First-principles data

At the r2SCAN+rVV10 level, wurtzite aluminum antimonide (T = 300 K) shows a phonon frequency below which 50% of the heat is carried of 58 cm-1 and a phonon frequency below which 90% of the heat is carried of 100 cm-1. According to r2SCAN + spin-orbit coupling, electrons in potassium hexacyanoplatinate(IV) in P-31m (remark: The electrons are so heavy that they may hop rather than move in bands, which the calculation assumes) has a Seebeck coefficient (1e+18 cm⁻³ doping, 300 K) of -760 uV/K, a Seebeck coefficient (1e+19 cm⁻³ doping, 300 K) of -562 uV/K, a Seebeck coefficient (1e+20 cm⁻³ doping, 300 K) of -363 uV/K and a Seebeck coefficient (1e+21 cm⁻³ doping, 300 K) of -163 uV/K. At the r2SCAN level, Sr3Sc(BO3)3 in R-3 (at 300 K) shows a phonon frequency below which 50% of the heat is carried of 57 cm-1 and a phonon frequency below which 90% of the heat is carried of 225 cm-1. According to HSE06 + spin-orbit coupling, electrons in Pt3Ga7 in Im-3m has a Seebeck coefficient (1e+18 cm⁻³ doping, 300 K) of -1 uV/K, a Seebeck coefficient (1e+19 cm⁻³ doping, 300 K) of -1 uV/K, a Seebeck coefficient (1e+20 cm⁻³ doping, 300 K) of -1 uV/K and a Seebeck coefficient (1e+21 cm⁻³ doping, 300 K) of 2 uV/K. At the r2SCAN and r2SCAN+rVV10 level, CaIn2Te4 in Cccm shows an εs of 16.3. At the r2SCAN level, CaNiGe2 in Cmcm shows a dω_max/dP of 6.0 cm-1/GPa, a mode Grüneisen parameter of the highest-frequency phonon of 1.80, a min. Grüneisen γ (modes ≥ 50 cm-1) of 0.7 and an elastic bulk modulus of 83 GPa. According to r2SCAN+rVV10, SnGe3S4 in Pm has an average self-force constant of Sn of 91 N/m, an average self-force constant of Ge of 98 N/m and an average self-force constant of S of 102 N/m. According to HSE06 + spin-orbit coupling, electrons in dittmarite-type KMgPO4·H2O has a maximum power factor per unit relaxation time (PF/τ) at room temperature of 2.9 ×10¹⁰ W/(m K² s), a maximum power factor per unit relaxation time (PF/τ) at 600 K of 8.0 ×10¹⁰ W/(m K² s) and a maximum power factor per unit relaxation time (PF/τ) at 900 K of 15 ×10¹⁰ W/(m K² s). At the HSE06 + spin-orbit coupling level, AgScHfS4 in Imma shows an intrinsic carrier density at 900 K of 4.3e+15 cm^-3. According to r2SCAN, Ta5Sb4 in I4/m has a u_rms of Ta along c at 298 K of 0.065 Å, a root-mean-square displacement of tantalum perpendicular to the c axis at 298 K of 0.063 Å, a u_rms of Sb along c at 298 K of 0.067 Å and a root-mean-square displacement of antimony perpendicular to the c axis at 298 K of 0.069 Å. At the r2SCAN level, Sr2MgAu4Al3 in P-4m2 shows an ωp (E ∥ a) of 5.1 eV and a plasma frequency ωp along c of 3.9 eV. At the r2SCAN+rVV10 and r2SCAN level, lutetium thiophosphate in P2_1/c shows a mean longitudinal optical phonon energy of 31 meV.